| Formula | Symmetry | Case | Method | Remark | Result |
|---|---|---|---|---|---|
| 1T-hafnium diselenide | P3̄m1 | 2D form, 1 layer thick | DFT-LDA | - | ionization potential (IP) 5.70 eV |
| ordered Si₀.₅Ge₀.₅(112̄0) surface | P3m1 | 7.9 Å slab, dangling bonds saturated with H | RPBE | doubtful: it includes the strain energy of another functional's geometry | surface formation energy with respect to the bulk and H₂ molecules 0.084 J/m^2 |
| VNbSe4 | P21/c | (001) surface, 11.5 Å film | DFT (PBEsol) | - | mean nearest-neighbour distance 2.396 Å; extent of the slab's atomic coordinates along the surface normal 9.870 Å; smallest interatomic separation 2.276 Å |
| As2S3 | C2/m | C substituting for As (6-fold site), 1 in 12 | r2SCAN+D3(BJ) | doubtful | ΔE_sub 2.64 eV |